Calculated properties

InGaZnO4 (P2/m), Fe on Ga's site, with its cations ordered, net spin 4 μB at charge +1 and 5 μB at charge 0
functional: DD-r2SCAN + one-dimensional multiphonon theory with HSE06 coupling
remark: other routes probably dominate; such values missed their lab check badly, and real capture can be far faster
hole trapping cross-section at 300 K, direct multiphonon mechanism, trap charge 0 before capture: 1e-16 cm²